Compound & Symmetry & Case & Functional & Surface energy [J/m²] \\
\hline
TiZn$_3$ & P6$_3$/mmc & (0001)-oriented surface, 10.7 Å thick layer & r2SCAN & 1.57 \\